hexagonal Pd2Si (P-62m, hexagonal), B interstitial (B_{i}), most stable site, B taken from B2H6 with release of H2 by PBEsol on rescaled r2SCAN geometries (remark: not checked against measurements) => E_sol (no ZPE) 1.05 eV, energy of solution corrected for zero-point vibrations using r2SCAN frequencies 0.70 eV
cubic ScAl (Pm-3m, cubic), Ga-for-Al substitution (Ga_{Al}), rich limits set by the pure elements or spontaneous vacancies, ignoring other compounds by RPBE on r2SCAN geometries (remark: not checked against measurements) => solution energy of Ga under Sc-rich conditions, relative to bulk Ga -1.08 eV, solution energy of Ga under Al-rich conditions, relative to bulk Ga -0.22 eV
trigonal Ni2Al3 (P-3m1, trigonal), K-for-Ni substitution (K_{Ni}) by r2SCAN (remark: not checked against measurements) => K impurity formation energy, referenced to bulk K and bulk Ni 6.70 eV
tetragonal MoSi2 (I4/mmm, tetragonal), P interstitial (P_{i}), most stable site, P taken from PH3 with release of H2 by r2SCAN+rVV10 on rescaled r2SCAN geometries (remark: not checked against measurements) => E_sol (no ZPE) 5.57 eV, energy of solution corrected for zero-point vibrations using r2SCAN frequencies 5.40 eV
Ti2AlC (P63/mmc), In on Al's site by r2SCAN (remark: not checked against measurements) => In impurity formation energy, referenced to bulk In and bulk Al 0.07 eV
Ru2Al3 (I4/mmm), Li on Al's site, the lowest of the inequivalent sites, rich limits set by the pure elements or spontaneous vacancies, ignoring other compounds by PBEsol on r2SCAN geometries (remark: not checked against measurements) => solution energy of Li under Ru-rich conditions, relative to bulk Li 0.40 eV, solution energy of Li under Al-rich conditions, relative to bulk Li 1.52 eV
hexagonal V2AlC (P63/mmc, hexagonal), Cl bound to the Al vacancy, Cl next to 3 V, including the vacancy's formation, Cl taken from HCl with release of H2, removed Al referred to the pure element by PBEsol on rescaled r2SCAN geometries (remark: not checked against measurements) => E_sol (no ZPE) 2.95 eV, energy of solution corrected for zero-point vibrations using r2SCAN frequencies 2.95 eV
amorphous Zn2SiO4 with one added Rh atom, charge -1, Fermi level at mid-gap, mean over cells' lowest sites by HSE06 on r2SCAN geometries (remark: not checked against measurements; a learned potential made the glass; the glass settled further in some cells) => E_sol (ref. free Rh atom) -0.61 eV
amorphous HfO2 with one added W atom, charge +4, Fermi level at mid-gap, mean over cells' lowest sites by PBEsol on r2SCAN geometries (remark: not checked against measurements; a learned potential made the glass; this method may prefer other sites) => E_sol (ref. bulk W) 1.47 eV, E_sol (ref. free W atom) -7.67 eV
W2C (P-31m), Ge on C's site, the lowest of the inequivalent sites, rich limits set by the pure elements or spontaneous vacancies, ignoring other compounds by RPBE on r2SCAN geometries (remark: not checked against measurements) => solution energy of Ge under W-rich conditions, relative to bulk Ge 4.59 eV, solution energy of Ge under C-rich conditions, relative to bulk Ge 4.70 eV
W interstitial in hydrogenated amorphous silicon nitride (a-SiN:H, 20 at.% H), charge +4, Fermi level at mid-gap, mean over cells' lowest sites by r2SCAN (remark: not checked against measurements; the glass is a bond-switching model; the guest binds to a flaw of the glass in some cells) => E_sol (ref. bulk W) 8.88 eV, E_sol (ref. free W atom) 0.95 eV
orthorhombic TiSi (Pnma, orthorhombic), Ta interstitial (Ta_{i}) by optB86b-vdW on r2SCAN geometries (remark: not checked against measurements; it pushes an atom of Ti off its site) => solution energy of Ta relative to bulk Ta 5.38 eV
an extra Ti atom in amorphous LaAlO3, charge +3, Fermi level at mid-gap, mean over cells' lowest sites by r2SCAN (remark: not checked against measurements; a learned potential made the glass) => E_sol (ref. bulk Ti) -3.01 eV, E_sol (ref. free Ti atom) -7.66 eV
an extra Ir atom in amorphous Nb2O5, charge -1, Fermi level at mid-gap, mean over cells' lowest sites by DD-PBE0 on r2SCAN geometries (remark: not checked against measurements; a learned potential made the glass; the glass settled further in some cells) => E_sol (ref. free Ir atom) -2.42 eV
Ni3Si (Pm-3m), interstitial Cu by optB86b-vdW on r2SCAN geometries (remark: not checked against measurements; it pushes an atom of Ni off its site) => solution energy of Cu relative to bulk Cu 3.67 eV
amorphous SrTiO3 with one added Zn atom, charge 0, mean over cells' lowest sites by r2SCAN+rVV10 on r2SCAN geometries (remark: not checked against measurements; a learned potential made the glass) => E_sol (ref. bulk Zn) 1.51 eV, E_sol (ref. free Zn atom) -0.18 eV
hexagonal HfB2 (P6/mmm, hexagonal), Mo-for-Hf substitution (Mo_{Hf}), rich limits set by the pure elements or spontaneous vacancies, ignoring other compounds by PBEsol on r2SCAN geometries (remark: not checked against measurements; may not be converged with the cell's size) => solution energy of Mo under Hf-rich conditions, relative to bulk Mo 2.40 eV, solution energy of Mo under B-rich conditions, relative to bulk Mo -0.84 eV
tetragonal RuO2 (P42/mnm, tetragonal), B bound to the O vacancy, B next to 4 O, including the vacancy's formation, B taken from B2H6 with release of H2, removed O referred to the pure element by r2SCAN (remark: not checked against measurements; run without spin, though r2SCAN would give the crystal moments) => E_sol (no ZPE) 1.91 eV, solution energy E_sol including zero-point energy 1.62 eV
amorphous MgAl2O4 with one added Co atom, charge +1, Fermi level at mid-gap, mean over cells' lowest sites by r2SCAN+rVV10 on r2SCAN geometries (remark: not checked against measurements; a learned potential made the glass) => E_sol (ref. bulk Co) 1.66 eV, E_sol (ref. free Co atom) -3.23 eV
cubic Mo3Si (Pm-3n, cubic), Re-for-Si substitution (Re_{Si}), rich limits set by the pure elements or spontaneous vacancies, ignoring other compounds by optB86b-vdW on r2SCAN geometries (remark: not checked against measurements) => solution energy of Re under Mo-rich conditions, relative to bulk Re 0.68 eV, solution energy of Re under Si-rich conditions, relative to bulk Re 1.91 eV
Mo2C (Pbcn), F trapped at a vacancy of Mo, F next to 3 Mo and 1 C, including the vacancy's formation, F taken from HF with release of H2, removed Mo referred to the pure element by r2SCAN+rVV10 on rescaled r2SCAN geometries (remark: not checked against measurements) => E_sol (no ZPE) 3.37 eV, energy of solution corrected for zero-point vibrations using r2SCAN frequencies 3.31 eV
IrO2 (P42/mnm), Ta on Ir's site by RPBE on r2SCAN geometries (remark: not checked against measurements) => Ta impurity formation energy, referenced to bulk Ta and bulk Ir -5.94 eV
amorphous-phase Al3O3N, one Kr atom, at one cell's lowest site, centred 2.1 Å from the nearest atom of the undisturbed glass, closest contact Kr to Al 2.51 Å by rev-vdW-DF2 on r2SCAN+rVV10 geometries (remark: not checked against measurements; a learned potential made the glass; bonds of the glass change) => incorporation energy relative to the isolated gas species (negative if bound) 3.23 eV
hexagonal TaSi2 (P6222, hexagonal), Y-for-Si substitution (Y_{Si}) by optB86b-vdW on r2SCAN geometries (remark: not checked against measurements) => Y impurity formation energy, referenced to bulk Y and bulk Si 2.81 eV